DFT results

| formula | symmetry | functional | result |
|---|---|---|---|
| Na3Ce3ThS8 | R-3m | r2SCAN+rVV10 | distance to the next valence band of its spin 0.00 eV; distance to the valence top of the other spin 0.03 eV |
| α-lithium ferrite | - | r2SCAN+U | electrons per atom (filled shells, Fe 3d) 5.7; band centre from the valence band top (filled shells, Fe 3d) -5.62 eV; electrons per atom (filled shells, O 2p) 5.2; band centre from the valence band top (filled shells, O 2p) -3.06 eV |
| orthorhombic KTeF$_5$ (potassium pentafluorotellurate) | Pbcm | r²SCAN | electrons per atom (filled shells, F 2p) 5.6; band centre from the valence band top (filled shells, F 2p) -2.81 eV |
| monoclinic MnAl$_2$I$_6$Cl$_2$ | C2/m | r2SCAN+U+rVV10 | mean Bader basin volume (Mn) 13.2 Å³; mean Bader basin volume (Al) 6.1 Å³; mean Bader basin volume (I) 50.9 Å³; mean Bader basin volume (Cl) 34.4 Å³ |
| orthorhombic palladium copper silicide (Pd$_3$Cu$_2$Si) | Cmmm | r²SCAN | plasma frequency 5.68 eV; rms Fermi velocity 7.12 ×10⁵ m/s; resistivity times mean free path 11.9 ×10⁻¹⁶ Ω m²; lowest plasma frequency 4.86 eV; highest plasma frequency 6.80 eV; resistivity times mean free path along best axis 9.21 ×10⁻¹⁶ Ω m² |
| monoclinic intermetallic CaNi$_2$Sn$_3$ | C2/m | r²SCAN | mean Bader basin volume (Ca) 14.6 Å³; mean Bader basin volume (Ni) 17.2 Å³; mean Bader basin volume (Sn) 24.4 Å³ |
| Cs3Rb3Te2Se4 | P-62m | r2SCAN+rVV10 | electrons per atom (filled shells, Cs 5p) 6.0; band centre from the valence band top (filled shells, Cs 5p) -8.50 eV; electrons per atom (filled shells, Rb 4p) 6.0; band centre from the valence band top (filled shells, Rb 4p) -10.94 eV; electrons per atom (filled shells, Te 5s) 1.8; band centre from the valence band top (filled shells, Te 5s) -10.05 eV |
| orthorhombic gold antimonide (Au$_3$Sb) | Pnma | HSE06 | calculated band gap with spin-orbit coupling 0.00 eV |
| tetragonal KNaAmNbO$_5$ | P4/nmm | r²SCAN | electron effective mass 11.00 m_e |
| Zr2Co3Ge | R-3m | r²SCAN | quadrupole coupling size (Co) 12.2 MHz; highest NQR line (Co) 2.62 MHz; field gradient Vzz (Ge) -2.56 ×10²¹ V/m²; field gradient's asymmetry (Ge) 0.00; quadrupole coupling size (Ge) 12.1 MHz; highest NQR line (Ge) 2.02 MHz |
| rhombohedral intermetallic CoPt$_2$Cu | R-3m | HSE06 | calculated band gap 0.00 eV |
| tetragonal intermetallic La$_8$Ir$_5$Ag | I-4 | r²SCAN | states at the Fermi level 0.27 per eV per atom |
| orthorhombic yttrium magnesium nitride (Y$_3$MgN) | Pmmm | r²SCAN | absorption of a small sphere in water (400 to 700 nm) 27 μm²/μm³; absorption of a small sphere in water (700 to 1350 nm) 8.1 μm²/μm³ |
| ZnCo2Cl6 | C2/c | r2SCAN+U+rVV10 | volume 24.5 Å³/atom |
| tetragonal thallium vanadium oxide (Tl$_2$V$_5$O$_{13}$) | I4mm | r2SCAN+U | electron mass (in the ab plane) 2.3 m_e |
| orthorhombic intermetallic Ca$_2$CuAu$_2$ | Immm | r²SCAN | states at Fermi level with spin-orbit coupling 0.41 per eV per atom |
| monoclinic intermetallic Mg$_2$Ag$_5$Al$_3$ | C2/m | r²SCAN | unscreened plasma energy of free electrons 6.15 eV; least unscreened plasma energy over polarisations 5.39 eV; lowest plasmon 11.61 eV; plasmonic quality −ε1/ε2 at 633 nm 0.52; sunlight absorbed by an opaque piece 27 %; daylight through a 10 nm film 18 % |
| trigonal hafnium iron phosphide (HfFe$_2$P$_2$) | P-3m1 | r²SCAN | states at the Fermi level per eV per atom of its element (Hf 5d) 0.38; states at the Fermi level per eV per atom of its element (Fe 3d) 0.97; states at the Fermi level per eV per atom of its element (P 3p) 0.12 |
| hexagonal calcium rhodium tin silicide (CaRh$_6$Sn$_3$Si) | P-6m2 | r²SCAN | plasma frequency 3.03 eV; rms Fermi velocity 3.17 ×10⁵ m/s; resistivity times mean free path 20.6 ×10⁻¹⁶ Ω m²; lowest plasma frequency 2.95 eV; highest plasma frequency 3.07 eV; resistivity times mean free path along best axis 18.8 ×10⁻¹⁶ Ω m² |
| tetragonal intermetallic Zn$_{12}$In | I4/mmm | r²SCAN | absorption of a small sphere in water (400 to 700 nm) 4.6 μm²/μm³; absorption of a small sphere in water (700 to 1350 nm) 1.1 μm²/μm³ |
| monoclinic Pu(TeO$_3$)$_2$ | P2$_1$/c | r²SCAN | hole mass (at 2° from c) 1.8 m_e |
| tetragonal intermetallic LaMg$_5$Ru$_2$ | P4$_2$/ncm | r²SCAN | states at the Fermi level 0.42 per eV per atom |
| tetragonal lanthanum ruthenium iridium phosphide (LaRuIrP$_2$) | I-4m2 | r²SCAN | plasma frequency 4.06 eV; rms Fermi velocity 5.73 ×10⁵ m/s; resistivity times mean free path 17.8 ×10⁻¹⁶ Ω m²; lowest plasma frequency 3.86 eV; highest plasma frequency 4.43 eV; resistivity times mean free path along best axis 13.9 ×10⁻¹⁶ Ω m² |
| Mg2RhIn5 | Cmcm | r²SCAN | field gradient Vzz (Mg) 1.53 ×10²¹ V/m²; field gradient's asymmetry (Mg) 0.51; quadrupole coupling size (Mg) 7.36 MHz; highest NQR line (Mg) 2.11 MHz; field gradient Vzz (Rh) -3.71 ×10²¹ V/m²; field gradient's asymmetry (Rh) 0.52 |